First-principles data

Within HSEsol, MgAuSn2 [Cmcm] is found to have a computed band gap of 0.0 eV.
Within DFT-HSE06, Cs2K2CdAsP [R-3m] (ordered, space group R-3m, 100% unlike pairs) is found to have a computed band gap of 1.2 eV.
NaCaLuH6 [P-6] (+0.8% biaxial strain in the (11-20) plane) was studied in DFT-PBEsol, where its computed band gap equals 2.9 eV.
Mg3RuPd2Ge3 [P-62m] was studied in HSE12s, where its computed band gap equals 0.0 eV.
Within DFT-HSE06, Cd7STe6 [I-4m2] is found to have a computed band gap of 1.5 eV.
Within HSE06+D3, C4H12Ag2N4O8Pt [P2_1/c] is found to have a computed band gap of 3.1 eV.
Hf2RhHg3 [P4mm] was studied in MS2, where its computed band gap equals 0.0 eV.
Within r2SCAN+rVV10, Sb2As2Te3 [Pm] (at 3 GPa) is found to have a computed band gap of 0.0 eV.
Within B3PW91, PS2 [C2/m] is found to have a computed band gap of 1.8 eV.
Experimentally, unstrained MoRh (phase not stated) has a band gap of 0 eV (a metal, no gap). Within DFT (LDA), MoRh [P4/mmm] (-0.8% biaxial strain in the (001) plane) is found to have a computed band gap of 0.0 eV.
C13H10N4Te5 [C2] was studied in rVV10, where its computed band gap equals 1.1 eV.
Within M06-2X, InGaTeS [Cm] (ordered, space group Cm, 50% unlike pairs) is found to have a computed band gap of 3.3 eV.
Sr5Bi2OTe [P4/mmm] was studied in DSH, where its computed band gap equals 1.4 eV.
Y2Ni3AlGe4 [P-4m2] was studied in vdW-DF-cx, where its computed band gap equals 0.0 eV.
MgZnSSe [P6_3mc] was studied in MGGAC, where its computed band gap equals 3.3 eV.
Within DFT-PBEsol, Pd4CuAu [C2/m] is found to have a computed band gap of 0.0 eV.
Within DFT-HSE06, Cu2CdGeSe2Te2 [C2] (under biaxial strain of -2.4% in the (010) plane) is found to have a computed band gap of 0.8 eV.
Within DFT-PBEsol, Sr2Y4Au4ZnAgIn6 [Imm2] (lattice fixed to that of Ca2Y4Au4ZnAgIn6) is found to have a computed band gap of 0.0 eV.
Within DFT-r2SCAN, NaCaIrH6 [P4/nmm] (under biaxial strain of -0.8% in the (001) plane) is found to have a computed band gap of 3.8 eV.
In the lab, unstrained CuAlTe2 (I-42d) shows a band gap of 2.06 eV (approximate). CuAlTe2 (copper aluminum telluride) [I-42d] (under uniaxial strain of +1.6% in the [100] direction) was studied in DFT-PBEsol, where its computed band gap equals 1.1 eV.
MgAl2PbO6 [P-3m1] was studied in DFT (LDA), where its computed band gap equals 0.0 eV.
Within DFT-HSE06, FeTe3 [P2_1/m] (lattice fixed to that of TiTe3) is found to have a computed band gap of 0.0 eV.
Within WC, Sr2TaO4 [I4/mmm] (+3% [100] uniaxial strain, lateral dimensions fixed) is found to have a computed band gap of 0.0 eV.
In the lab, CuGaSe2 (I-42d) shows a band gap of 1.68 eV (bulk). chalcopyrite CuGaSe2 [I-42d] was studied in DFT-r2SCAN, where its computed band gap equals 0.6 eV.
As measured, Nb2O5 (phase not stated) has a band gap of 3.4 eV (n-type). Within DFT-HSE06, N-niobia (biaxially strained by -3.6% in the (001) plane, cell otherwise fixed) is found to have a computed band gap of 3.4 eV.
Within DFT-PBEsol, Nb3V2W3 [Immm] is found to have a computed band gap of 0.0 eV.
Within HISS, Nb2Se5 [Pmmn] is found to have a computed band gap of 1.2 eV.
C7H5NS5 [P-1] (under uniaxial strain of -1% in the [100] direction) was studied in HISS, where its computed band gap equals 1.9 eV.
CO2 (carbon dioxide) [P4_2/mnm] (pressure: 3 GPa) was studied in mBEEF, where its computed band gap equals 7.5 eV.
W3TaS6Se2 [P3m1] was studied in DFT-r2SCAN, where its computed band gap equals 0.0 eV.
Within HISS+SOC, C7H5As [Pc] is found to have a computed band gap of 3.1 eV.
Within DD-RSH-CAM, Cs2TeCl4Br2 [I4/mmm] is found to have a computed band gap of 4.3 eV.